WC run on LuWAs3 in #167, at a pressure of 8 GPa finished: density of states within about 0.2 eV of the Fermi level = 0.662 states/eV per atom
GGA-PBEsol run on AlB2-type ZrB2 in P6/mmm finished: density of states within about 0.2 eV of the Fermi level = 0.104 states/eV per atom
optB86b-vdW run on PdNi3Ge4 in #6, (010) in-plane biaxial strain of -0.8% finished: density of states within about 0.2 eV of the Fermi level = 0.285 states/eV per atom
GGA-PBE run on CoCuAl in #216 finished: density of states within about 0.2 eV of the Fermi level = 1.023 states/eV per atom, mean Fermi velocity = 2.585 10⁵ m/s, spin polarisation near the Fermi level = -40.62 %, largest spin moment on one atom = 0.668 μB
GGA-PBE run on Pd2PtNi5 in #123 finished: density of states within about 0.2 eV of the Fermi level = 1.555 states/eV per atom, spin polarisation near the Fermi level = -72.64 %, largest spin moment on one atom = 0.750 μB
GGA-PBEsol run on KNaTa2S6 in #123, at a pressure of 2 GPa (remark: doubtful) finished: density of states within about 0.2 eV of the Fermi level = 0.299 states/eV per atom
r²SCAN run on Fe3Pd4Pt in #139 finished: density of states within about 0.2 eV of the Fermi level = 0.494 states/eV per atom, spin polarisation near the Fermi level = -64.57 %, largest spin moment on one atom = 3.390 μB
GGA-PBEsol run on Ni6BSi2 in #189, (10-10) in-plane biaxial strain of -0.8% finished: density of states within about 0.2 eV of the Fermi level = 0.442 states/eV per atom, energy relative to the unstrained cell = 1.374 meV/atom, mean in-plane stress, positive in tension = -2.513 GPa
GGA-PBE run on CuGaTe2 in #160 finished: density of states within about 0.2 eV of the Fermi level = 0.208 states/eV per atom, mean Fermi velocity = 3.466 10⁵ m/s
GGA-PBE run on HfZr3C4 in #123, (001) in-plane biaxial strain of -1% finished: density of states within about 0.2 eV of the Fermi level = 0.140 states/eV per atom
SCAN run on LuDyFe4 in #216, (001) in-plane biaxial strain of +2.4% finished: density of states within about 0.2 eV of the Fermi level = 0.890 states/eV per atom, spin polarisation near the Fermi level = -36.69 %, largest spin moment on one atom = 5.432 μB
LDA run on FeB4 in Pnnm, at 5 GPa finished: density of states within about 0.2 eV of the Fermi level = 0.329 states/eV per atom